Computed values

We ran r²SCAN+rVV10 on Ti4AgTe8 in No. 216 and found that its log moment slope with log volume is 0.28 and its hydrostatic bulk modulus is 45.1 GPa.